According to AM05, Hf$_\text{Mg}$ in antifluorite Mg$_2$Ge (space group Fm$\bar{3}$m) (sublattice concentration 1/16) (remark: doubtful) has an energy of substitution of 0.7 eV.
According to WC, AgHg3SbO6 (space group R-3c) (remark: doubtful: it includes the strain energy of another functional's geometry) has a formation enthalpy of -0.7 eV/atom.
According to rVV10, Te substituting for Se in GeSe2 (space group C2/m) (1 in 24) has an energy of substitution of 0.4 eV.
According to SevenNet-0 (machine-learned potential), a (11$\bar{2}$0)-oriented surface of YTlSSe (space group P6$_3$mc) (8.0 Å thick film) has a γ$_{surf}$ of 0.5 J m⁻².
At the MS-PBEl level, the (110) surface of SrCaInN (space group Cmcm) (10.6 Å film) shows a near-Fermi-level density of states (DOS, window half-width ≈ 0.2 eV) of 0.335 states/eV per atom.
According to r2SCAN meta-GGA, Pd$_\text{Co}$ in Ir$_2$CoPt (space group P4mm) (sublattice concentration 1/8) has a near-Fermi-level density of states (DOS, window half-width ≈ 0.4 eV) of 0.985 states/eV per atom, a spin polarisation in the vicinity of the Fermi level of -13.99 %, a cell spin magnetic moment of 12.74 μ_B and a highest spin magnetic moment among all atomic sites of 1.990 μ_B.
At the r2SCAN meta-GGA level, Cd substituting for Ga in Zn2Ga (space group I4/mmm) (1 in 9) shows a near-Fermi-level density of states (DOS, window half-width ≈ 0.4 eV) of 0.227 states/eV per atom.
At the optPBE-vdW level, a (110)-oriented surface of Sc$_5$GeTe$_4$ (space group I4/m) (12.9 Å thick film) shows a workfunction of 3.5 eV.